NaCl-type lutetium monosulfide by PBE → density of states within about 0.2 eV of the Fermi level 0.427 states/eV per atom, mean Fermi velocity 9.100 10⁵ m/s, shear modulus (Hill average) 42.50 GPa, Young's modulus (Hill average) 112.1 GPa, elastic constant C11 257.9 GPa, elastic constant C12 25.52 GPa
Sr2ScVO6 (space group P4/mmm) by PET-OMAD-S (machine-learned potential) → elastic constant C44 71.85 GPa